Calculated properties

Formula  Space group  System  Functional  Remark  Result
ZrO2:(La,Ta) in the polar Pca2₁ phase, on 12.5% and 12.5% of cation sites respectively  -  zero stress, single Zr24La4Ta4O64 SQS cell, homogeneous polarization switching with polar and spacer layers interchanged  PBEsol  not checked against measurements; the polar phase is strongly distorted  switching barrier 14.3 meV per formula unit; energy of the reversed state relative to the start, with the dopants left in place -8.6 meV per formula unit; spontaneous polarization (half the charge switched along c) 40.2 μC/cm²
Sc:Hf0.5Zr0.5O2 in the antipolar Pbca phase, 6.25 cation% Sc, with compensating V_O on 1.56% of O sites  -  epitaxially strained to the (111) plane of the polar phase at 0% biaxial strain, in its own lowest-energy orientation, single Hf15Zr15Sc2O63 SQS  HSE06 on r2SCAN+rVV10 geometries  not checked against measurements  highest filled level relative to the polar Pca21 film's (aligned at the anions) -0.10 eV; lowest empty level relative to the polar Pca21 film's (aligned at the anions) 0.01 eV
cluster of 2 Ni atoms on a MoSe2 monolayer  -  no reaction with the surface  PBEsol  the same calculation in r2SCAN+rVV10 missed its lab check; rests on an intact structure that is metastable against reacting with the surface  energy of the heaped or upright form less the flat-lying form 1.67 eV
the gas-phase dissociative electron attachment e⁻ + IrHCl → IrCl⁻ + H  -  -  CCSD(T)//ωB97X-D3(BJ)  not checked against measurements; a ground state's spin is unsure  thermochemical threshold energy at 0 K 0.93 eV
Si(001)-(2×1) slab with the remaining surface sites passivated by hydrogen  -  band of the bend of OH bonded to Ge (one mode per cell) at the reacting site after the step H2O(g) → OH* + H* (at the two atoms of one dimer (bare Ge and bare Ge)), slab model with a cell area of 2.4 nm²  r2SCAN+rVV10  not checked against measurements; this method's intensities are noisy on Si and Ge, and weak ones by twofold or more; the product may have lower forms  infrared intensity (per cell, field normal to the surface) 35 km/mol
(100) surface of HfF4 with one extra HfF4 unit  -  reaction HfBr2* + F* + SiBr4(g) → HfBr3* + SiFBr3(g) at the added Hf atom (originally bonded to 6 F), in-plane supercell area: 1.52 nm2  rev-vdW-DF2//r2SCAN+rVV10  not checked against measurements  reaction energy of the ligand's uptake -0.17 eV
Co  P63/mmc  free-standing 0.61 nm diameter [2-1-10] nanowire, 7 atoms per repeat, 300 K, current along the wire  PBEsol  not checked against measurements; a lower magnetic state may have been missed  ballistic conductance 7.25 G₀; ballistic conductance per cross-sectional area 1.91 ×10¹⁵ S/m²; ratio to the bulk's ballistic conductance per area 1.71; ratio to the bulk's conductivity (at the same constant relaxation time) 1.66; share of the ballistic conductance in the majority spin channel 41 %
bare W(110) slab  -  reaction Mo(PhEt)2 → C16H19Mo* + H* (by C-H scission; Mo(PhEt)2 = bis(ethylbenzene)molybdenum), 10 Pa gas pressure, 1.13 nm² cell  transition-state theory on optB88-vdW//r2SCAN+rVV10  r2SCAN+rVV10 missed its lab check on sticking probabilities; a lower, reacted state exists; a structure isn't fully relaxed; assumes that the H is carried off; crowded by its periodic images; the adsorbed molecule has a nearly broken bond  log10 of the net rate per site in s⁻¹, ignoring competing reactions (150 °C) 2.4; log10 of the net rate per site in s⁻¹, ignoring competing reactions (250 °C) 3.8; log10 of the net rate per site in s⁻¹, ignoring competing reactions (350 °C) 4.0; log10 of the net rate per site in s⁻¹, ignoring competing reactions (450 °C) 4.0
(CH3)2NNH2 adsorbed on the Mo(110) surface precovered with 1.8 × 10^14 CH2CHCHCH2/cm²  -  periodic surface cell of 1.12 square nanometres  optB88-vdW//rev-vdW-DF2  the same calculation in rev-vdW-DF2 missed its lab check on clean surfaces  adsorption energy (negative if bound) -1.44 eV; change in adsorption energy from the clean surface (positive if weaker) 0.36 eV
Mg/Si co-doped rocksalt GaN with 4.17% Mg and 4.17% Si on the cation sites  -  cell and ions relaxed to zero stress, single Ga44Mg2Si2N48 SQS cell  LDA  not checked against measurements  lattice constant a 4.175 Å
InGaZnO4 (amorphous, quench rate = 270 K/ps)  -  O atom (bonded to 3 Ga; 2.55 Å from the defect) at interstitial H (charge +1; as a hydroxyl; nearest metals Zn at 2.2 Å, Ga at 2.4 Å, Zn at 2.6 Å, Zn at 2.7 Å and In at 2.7 Å)  r2SCAN  such values missed their lab check; a learned potential made the glass  quadrupole coupling C_Q of ¹⁷O 4.27 MHz; field-gradient asymmetry η 0.76
TaBr4 adsorbed on N-terminated ε-TaN(10-11)  -  -  optB88-vdW//rev-vdW-DF2  the same calculation in rev-vdW-DF2 missed its lab check on binding energies; some starts fell apart, so it may be short-lived  harmonic free energy of adsorption at 10 Pa (200 °C) -3.96 eV; harmonic free energy of adsorption at 10 Pa (300 °C) -3.66 eV; harmonic free energy of adsorption at 10 Pa (400 °C) -3.36 eV
gaseous W(PF3)2  -  name: bis(trifluorophosphine)tungsten  PBE0-D3(BJ)//ωB97X-D3(BJ)  not checked against measurements; a ground state's spin is unsure  adiabatic ionization energy 7.08 eV
a-Si3N4 surface at coverages of 4.3 nm⁻² for NH2 and 4.3 nm⁻² for NH  -  Hf atom (bonded to 4 Br, and to 2 N of the surface) of intact adsorbed HfBr4, at a coverage of 0.86/nm²  r2SCAN ΔSCF on r2SCAN+rVV10 geometries  its lab check passed, but had no case like this; one small patch, and a learned potential made the glass; the surface is metastable, as it has a lower form; its calibration, in a metal, may not carry over; at best metastable, as a reacted form is lower; less sure, as electrons probably drifted into a level that the hole pulls down; less sure for a transition metal in a compound  core-level Hf 4f7/2 binding energy (from the vacuum level of the adsorbate-free surface, calibrated to one measured line) 21.10 eV
gaseous ReOF4  -  name: tetrafluorooxorhenium  r2SCAN-D4//ωB97X-D3(BJ)  not checked against measurements  vertical ionization energy 10.40 eV; adiabatic ionization energy 10.09 eV; vertical electron affinity 1.86 eV; adiabatic electron affinity 2.31 eV; anion vertical detachment energy 2.75 eV
a-InGaZnO (In:Ga:Zn = 5:1:3)  -  O atom (bonded to 4 In; 3.39 Å from the defect) at interstitial H (charge +1; as a hydroxyl; nearest metals Zn at 2.4 Å, In at 2.7 Å, Ga at 2.8 Å, In at 2.8 Å and Zn at 3.0 Å)  HSE06 on r2SCAN geometries  such values missed their lab check; a learned potential made the glass; the sign means little, as η is near 1  quadrupole coupling C_Q of ¹⁷O -2.78 MHz